DFT results

bilayer of MoSiGeN4 (N-Si-N-Mo-N-Ge-N from the bottom) on WSi2N4 in AbBcBbA CbBaBbC stacking, stacking order: bottom → top, anions: uppercase, in-plane lattices: strained to match by rev-vdW-DF2 (remark: not checked against measurements) -> energy relative to AbBcBbA BaAcAaB stacking 43.04 meV per unit cell, interlayer spacing between the facing atomic planes 3.128 Å, electrostatic potential step (vacuum above minus below) -570.2 mV, interlayer shear mode of rigid layers 7.8 cm-1, interlayer breathing mode of rigid layers 26.5 cm-1